Calculated properties

Compound & Case & Method & net atomic charge of molybdenum from intrinsic atomic orbitals [e] & q$_{IAO}$(glycinate) [e] & Mean IAO charge of the hydroxo ligands [e] & net charge of the inner-sphere water molecule in the intrinsic atomic orbital basis [e] & q$_{IAO}$(O$_{oxo}$) [e] & q$_{IAO}$(most positive H) [e] \\
\hline
aqueous [MoO(C2H4NO2)(OH)2(H2O)] & distorted octahedral, doublet, ligand bound by 1 amine N and 1 carboxyl O; ligand, in any protonation state: glycinate & ωB97M-V/SMD//B3LYP-D4 with no outer waters & 1.78 & -0.49 & -0.44 & 0.18 & -0.59 & 0.444 \\